Formula; System; Functional; Remark; Activation barrier from the adsorbed reactant [eV]; Energy of the transition state relative to the gas-phase reactant [eV]
reaction Ir(acac)3* → Ir(CH3C(O)CC(CH3)O)(acac)2* + H* on Ir(111) precovered with 23.6 B per nm²; 1.61 nm² cell, acac: acetylacetonate; optB88-vdW//rev-vdW-DF2; "the same calculation in rev-vdW-DF2 missed its lab check on clean surfaces' barriers; the search may have missed a lower arrangement of the layer"; 1.63; -0.22